Calculated properties

BaLaAs (Fmmm) by PBEsol (remark: doubtful: it relaxed to a cell whose proportions differ from the given one's by over 8%) -> density of states within about 0.4 eV of the Fermi level 0.957 states/eV per atom, shear modulus (Hill average) 17.12 GPa, Young's modulus (Hill average) 44.71 GPa, Poisson's ratio (Hill average) 0.306, longitudinal speed of sound in a polycrystal 3.162 km/s, transverse speed of sound in a polycrystal 1.672 km/s
YAu8Al4 (C2/m) by PBEsol -> density of states within about 0.4 eV of the Fermi level 0.341 states/eV per atom